Computed values

crystal	symmetry	functional	highest phonon frequency [cm-1]	highest longitudinal phonon frequency at gamma [cm-1]	mean phonon frequency [cm-1]	Debye temperature of the mean phonon frequency [K]	widest phonon gap [cm-1]	zero point energy [meV/atom]
chalcopyrite InAlAs2	-	r²SCAN+rVV10	376	376	194	372	100	36.0
Pb3O4	Pbam	r²SCAN	518	518	242	464	32	45.0